{"compound": "Ba₂AlF₇", "space_group": "P4₂/m", "method": "DFT (r2SCAN)", "high-frequency dielectric constant ε∞ (r2SCAN)": 2.09}